Task: estimate the DD-r²SCAN result for a defect pair of substitutional Ge on the Si site and the Na interstitial in α-quartz silica (P3_221) (M_tot = 1 μ_B at q = 0, M_tot = 0 μ_B at q = -1, metastable state at q = 0) (remark: it has rearranged away from the named sites; one charge is never the lowest (negative U)).
Answer: generalised configuration coordinate offset ΔQ between the 0 and -1 charge states 3.12 amu^½ Å and maximum displacement of any atom between the q = 0 and q = -1 geometries 0.20 Å

Q: What does LAK on r²SCAN geometries give for an O atom (bonded to 1 In and 2 Ga at 1.88 to 2.14 Å) in amorphous indium gallium oxide with an atomic In:Ga ratio of 1:5 (defect-free quenched configuration #8) (remark: such values missed their lab check; a learned potential made the glass)?
A: The electric quadrupole coupling constant C_Q of the O-17 nucleus is 5.05 MHz.

Task: estimate the r²SCAN+rVV10//rev-vdW-DF2 result for Mo(N(CH3)2)4 adsorbed on Si-terminated tetragonal MoSi2(112) precovered with 19.4 Mo per nm² (surface cell area 1.65 nm²) (remark: the same calculation in rev-vdW-DF2 missed its lab check on clean surfaces).
Answer: E_ads (negative if bound) -5.69 eV

Task: estimate the r²SCAN+rVV10 result for a Sn atom (bonded to 4 Cl, and to O of the surface) of intact adsorbed SnCl4 on hydroxylated m-HfO2(-111) slab with 2.3 singly coordinated and 2.3 bridge-bonded OH groups per nm² of surface (0.76 nm⁻² coverage) (remark: a bond of the surface opens).
Answer: minimum bond distance r_min(Sn–Cl) 2.32 Å, max. Sn-Cl bond distance 2.57 Å, Sn–O(surf) bond length 1.99 Å and height above the topmost non-hydrogen atom of the adsorbate-free surface 1.1 Å

Task: estimate the DFT (r2SCAN) result for brittle cleavage along a (10-10) sheet of F solutes occupying N lattice sites in tantalum nitride (P-6m2) (WC-type structure, 2.95 F per nm² or 1 per 4 primitive cells of the plane, neutral cell, cut between atomic planes 1.70 Å apart, with N outermost on one side and Ta on the other, with F on the relaxed surface after cleaving, on the side cut with N outermost) (remark: r2SCAN probably overstates the clean faces' magnetism).
Answer: q_Bader(F) -0.80 e, shortest F-Ta interatomic distance 2.297 Å and height of fluorine relative to the outermost substrate atom 0.14 Å

Q: What does DFT-PBEsol give for the band of the rock of CH3 bonded to O (mixed with the O-C stretch of CH3 bonded to O; 2 modes per cell) at the reacting site after the step Si-H* + Hf(MeCp)2Me(OMe) → Si-Hf(MeCp)2(OMe)* + CH4 on H-saturated Si(100)-2×1 (two H per dimer, one on each Si) (cell area 1.2 nm²) (remark: the product may have lower forms)?
A: The mean harmonic wavenumber weighted by IR intensity is 1172 cm-1.

Q: What does rev-vdW-DF2//r²SCAN+rVV10 give for B2H6 adsorbed on monolayer WS2 (freestanding) (undissociated, 0.72 molecules/nm²) (remark: not checked against measurements)?
A: The adsorption energy E_ads (negative = exothermic) is -0.22 eV.

Task: estimate the HSE06 on r²SCAN+rVV10 geometries result for a substrate-free cubic CeO2 film (Fm-3m fluorite phase, (100) orientation, 6 cation layers) (HF coverage of 1 per 29 Å² on each side) (remark: not checked against measurements; sensitive to the arrangement of H).
Answer: magnitude of the vacuum-level step across the film 0.00 eV and ionisation energy minus that of the adsorbate-free film (taken from the bulk valence band edge, mean of both sides) 0.03 eV